{"formula": "α-cristobalite SiO2(101) slab bearing 4.9 single silanols (≡Si-OH) per square nanometer of surface", "case": "band of the Si-O stretch of OH bonded to Si (mixed with the bend of OH bonded to Si; motion of the slab's own bonds; 2 modes per cell) at the reacting site after the step O-Mo(NMe2)3* → O-MoH(NMe2)2* + MeN=CH2 (earlier: Mo(NMe2)4 binds at O-H and loses NMe2 as HNMe2), 1.6 nm² cell", "xc": "r2SCAN+rVV10", "remark": "such values missed their lab check in r2SCAN+rVV10; the product may have lower forms", "intensity-weighted average harmonic wavenumber [cm-1]": 916, "ν̃_harm with H replaced by ²H [cm-1]": 867}